First-principles data

| Formula | Space group | Case | Functional | Remark | Result |
|---|---|---|---|---|---|
| calcium titanium oxide | R-3, rhombohedral | (10-11)-oriented surface, slab thickness = 8.7 Å | r²SCAN | - | electron affinity 1.13 eV |
| ZrVSi2O7 | C2 | neutral Zr interstitial, 33-atom cell, from the pure elements | HSE06 | doubtful: it includes the strain energy of another functional's geometry | formation energy 4.69 eV |
| 4Ha-tantalum diselenide | - | Ta-site Pd (site 1 of 3), sublattice concentration 1/16 | r²SCAN+D3(BJ) | doubtful: the cells may differ in a second way, such as a distortion that only some of them made, so their differences needn't come from the stated change | lattice constant a 3.446 Å; lattice constant c 25.78 Å; change in volume per atom 0.273 % |
| Fe3Co4PdB8 | P1 | - | GGA-PBEsol | - | density of states within about 0.4 eV of the Fermi level 0.673 states/eV per atom; spin polarisation near the Fermi level -29.52 %; largest spin moment on one atom 0.940 μB; energy of mixing from CoPdB2 and FeCoB2 in the P21/c structure 7.198 meV/atom |
| Ba2UMnS5O | I4mm, tetragonal | - | r²SCANh | doubtful: it includes the strain energy of another functional's geometry | energy of mixing from Ba2UMnO6 and Ba2UMnS6 in the Fm-3m structure -14.14 meV/atom |
| Al2Si2P3Br3 | P31m | sheet, 1 layer | r²SCAN+D3(BJ) | - | cleavage energy 0.20 J/m2 |
| ordered In0.5Ga0.5Se0.75Te0.25 | Cm, monoclinic | neutral Te monovacancy, 48-site supercell | rev-vdW-DF2 | - | computed widest gap near the Fermi level 0.370 eV; computed gap between filled and empty levels 0.370 eV |
| NaAgAl2Se4 | I-4, tetragonal | - | GGA-PBEsol | - | transverse speed of sound in a polycrystal 1.725 km/s; elastic Debye temperature 198.0 K |
| LaAu2 | - | slab model of the (110) surface, around 8 Å in thickness | BLYP | - | work function 2.82 eV |
| spinel NiRh2S4 | - | - | optB88-vdW | - | volume 16.7 Å³/atom |
| Li7TaO6 | R3, rhombohedral | Li-site Cu (site 1 of 3), sublattice concentration 1/28 | r²SCAN | - | substitution energy 3.74 eV |
| KIn2ClBr2 | I4/mmm, tetragonal | - | r²SCAN | without LO-TO splitting | highest zone-center phonon frequency 139 cm-1 |
| In5AlAs2Sb4 | Pm, monoclinic | In-site Sn (site 1 of 5), sublattice concentration 1/10 | GGA-PBEsol | - | computed gap between filled and empty levels 0.000 eV |
| AgSn4Sb5 | I4/mmm, tetragonal | - | r²SCAN | - | formation energy 0.08 eV/atom |
| BaPd3Ge | Imma, orthorhombic | Pd-site Ag (site 2 of 2), sublattice concentration 1/18 | GAM | doubtful: it includes the strain energy of another functional's geometry | substitution energy 0.89 eV |
| indium(I) sulfide | P31m, trigonal | (10-10)-oriented surface, slab thickness = 22.8 Å | LDA | - | computed band gap 0.00 eV |
| 2H-niobium disulphide | - | Nb-site Y, sublattice concentration 1/8 | HSE06+D3(BJ) | - | substitution energy -0.28 eV |
| MgLaInSiO6 | I-4, tetragonal | - | GGA-PBEsol | - | formation energy -2.68 eV/atom |
| LaCoSb2 | P4/nmm, tetragonal | (101)-oriented surface, slab thickness = 8.0 Å | r²SCAN | - | work function 4.33 eV |
| BaMnPF | P4/nmm, tetragonal | (100)-oriented surface, slab thickness = 3.9 Å | r²SCAN | - | surface energy 0.74 J/m2 |
| VNiGe | P21/m | (100) surface, 10.9 Å film | HSE06 | doubtful: it includes the strain energy of another functional's geometry | surface energy 1.85 J/m2 |
| NiSn | P6_3/mmc, hexagonal | (10-10)-oriented surface, slab thickness = 13.6 Å | LDA | - | density of states within about 0.2 eV of the Fermi level 0.565 states/eV per atom |
| ordered Cd0.75Zn0.25Te | Pmc2_1, orthorhombic | - | r²SCAN | - | formation energy -0.55 eV/atom |
| AsSe2 | C2/m, monoclinic | 2D sheet, 2 ML | HSE12s | - | computed band gap 1.32 eV |